Simulation summary

| Crystal | Space group | Case | Method | HSE06 rms displacement of Li along one axis at 0 K [Å] | HSE06 rms displacement of Li along one axis at 298 K [Å] |
|---|---|---|---|---|---|
| orthorhombic Li3NbO4 (lithium orthoniobate) | Pmn2_1, #31 | element: Li | harmonic phonons in HSE06 (as a correction to r2SCAN's) | 0.082 | 0.112 |
| hexagonal lithium peroxide | P6_3/mmc, #194 | element: Li | harmonic phonons in HSE06 (as a correction to r2SCAN's) | 0.0838 | 0.111 |